{"formula": "amorphous InGaZnO4", "case": "O atom (bonded to 2 In and 1 Ga; 2.54 Å from the defect) at interstitial H (charge +1; as a hydroxyl; nearest metals In at 2.6 Å, In at 2.7 Å, Ga at 3.0 Å, Ga at 3.0 Å and Zn at 3.4 Å)", "xc": "DFT-r2SCAN", "remark": "not checked against measurements; a learned potential made the glass; without the cell's charged background, about 0.2 eV higher per unit of positive charge; with the core hole its sign may differ", "initial-state O 1s binding-energy shift (relative to its element's mean in the defect-free film) [eV]": -0.18, "initial-state O 1s binding-energy shift (relative to the same atom without the defect) [eV]": 0.01}